First-principles data

Q: What does r2SCAN give for Ir4NiFe3 in I4/mmm?
A: The formation enthalpy is -0.13 eV atom⁻¹.

Task: estimate the r2SCAN result for Zn2CuPd in P4/mmm.
Answer: formation enthalpy -0.33 eV atom⁻¹

Q: What does r2SCAN give for USc2C3 in Immm?
A: The formation enthalpy is -0.58 eV atom⁻¹.

Task: estimate the r2SCAN result for HfCrKS4 in P2/m.
Answer: formation enthalpy -1.55 eV atom⁻¹